Compound  Space group  Case  Theory  Remark  Result
orthorhombic ordered Cd0.8Hg0.2Se0.2Te0.8(010) surface  Imm2  11.4 Å film  TASK  -  E_vac − E_VBM 5.47 eV
CsLiPbSe2  -  (001) film, about 10 Å thick (on the ordered crystal's own axes), with K for the outermost Cs  HSE12  -  E_vac − E_VBM 4.61 eV
orthorhombic La2AgIr3Ge4  C222  neutral Ge-on-Ir antisite defect (Ge_Ir) (4-fold site), 30-atom cell  PBEsol  -  electronic density of states near the Fermi level (within about 0.4 eV) 0.530 states/eV per atom
Ba6Au2Al  Fmmm  (100) surface, 11.4 Å film  r2SCAN  -  calculated bandgap energy 0.00 eV
orthorhombic InGa5P2As4  Pmm2  substitutional Hg impurity at the Ga site (Hg_Ga) (site 1 of 5), 1 in 10  r2SCAN  -  unit cell dimension a 4.022 Å; unit-cell edge length b 4.021 Å; cell length c 17.16 Å; avg. dopant–NN distance (4 neighbors) 2.529 Å; ΔV_atom/V_atom 1.605 %
Ga4N2PSb  Amm2  -  r2SCAN  -  unit cell dimension a 3.515 Å; unit-cell edge length b 7.447 Å; cell length c 10.52 Å; ρ_calc 5.543 g cm⁻³; average nearest-neighbor distance 2.142 Å; mean separation ⟨d⟩ between gallium and its 2 closest neighbors 2.069 Å
hexagonal Ti6CuAlGa  P-6  -  PBEsol  -  electronic density of states near the Fermi level (within about 0.4 eV) 1.129 states/eV per atom; G_H 64.11 GPa; Young's modulus (Voigt–Reuss–Hill average) 165.3 GPa; highest Γ-point phonon frequency of the simulation cell 371.0 cm^-1; mixing enthalpy with respect to P-62m Ti6CuGa2 and P-62m Ti6CuAl2 0.042 meV atom⁻¹; Voigt-Reuss-Hill Poisson ratio ν_VRH 0.289
monoclinic SnSi2Ge3  P21  neutral Ge monovacancy (V_Ge) (next to 3 Si and 1 Sn), 24-atom cell  r2SCAN  -  mean radial shift ⟨Δr⟩ of the defect's first neighbours (negative if inward) -0.501 Å; max. displacement of host atoms 1.983 Å
triclinic Ba9In4  P-1  -  r2SCAN  -  unit cell dimension a 5.986 Å; unit-cell edge length b 10.42 Å; cell length c 10.42 Å
BaLaPd2Ga2  -  (11-20) film, about 9 Å thick, with Sn for the outermost Ga  PBEsol  -  WF 3.52 eV
monoclinic BaPtAs2O8  C2/m  substitutional Sn impurity at the As site (Sn_As), 1 in 6  RS-DDH  -  calculated energy gap between occupied and unoccupied states 2.347 eV; total magnetization of the cell 1 μ_B; highest spin magnetic moment among all atomic sites 0.553 μ_B
monoclinic ordered CuCd1.5Hg0.5GaSe4  C2  -  HSE06  doubtful: it includes the strain energy of another functional's geometry  mixing enthalpy with respect to I-42m CuHg2GaSe4 and I-42m CuCd2GaSe4 -0.004 meV atom⁻¹
hexagonal ScTiNi  P-62m  -  PBEsol  -  elastic stiffness c33 173.7 GPa; elastic stiffness c44 56.96 GPa; Voigt-Reuss-Hill Poisson ratio ν_VRH 0.379; polycrystalline P-wave velocity 5.539 km/s; aggregate shear-wave velocity V_S 2.446 km/s; Debye temperature derived from elastic moduli 324.1 K
tetragonal Ra2MgF6  I4/mmm  -  PBEsol  -  frequency of the lowest Γ-point optical mode (negative values denote imaginary frequencies) 61.41 cm^-1
monoclinic ordered Sn0.25Ge0.25Si0.5O2  P2/m  neutral O monovacancy (V_O) (next to 2 Si), 48-atom cell, from the pure elements  MACE-MPA-0 (machine-learned potential)  -  defect formation energy 4.38 eV
AlGa3Ge2O10  Cm  -  r2SCAN  -  mixing enthalpy with respect to Cmcm Ga2GeO5 and Cmcm Al2GeO5 5.23 meV atom⁻¹